[r2SCAN+rVV10] wurtzite cadmium(II) selenide [P6₃mc], Cr interstitial: nearest-neighbour Cr–Se distance, charge state +2 = 2.70 Å, nearest-neighbour Cr–Se distance, charge state +1 = 2.82 Å
[HSE06] monoclinic arsenic(III) selenide [C2/m], Cr interstitial: nearest-neighbour Cr–Se distance, charge state +3 = 2.53 Å, nearest-neighbour Cr–Se distance, charge state +2 = 2.58 Å, nearest-neighbour Cr–As distance, charge state 0 = 2.46 Å